Compound  System  Theory  Remark  Ground-state QTAIM charge of S [e]  Atoms-in-molecules (AIM) charge on S with the core vacancy present and its charge counted [e]  ΔN_Bader of the adsorbate (core-hole state minus ground state, overestimates charge transfer)
amorphous SiO2 with 4.1 OH per nm²  S atom (in O2S; bonded to 2 O, and to O of the surface) of reacted SO2 (inserted into a surface Si-O bond), coverage 0.69 per nm²  r2SCAN on r2SCAN+rVV10 geometries  one small patch, and a learned potential made the glass; the surface is metastable, as it has a lower form; other products may be lower  2.49  2.04  0.58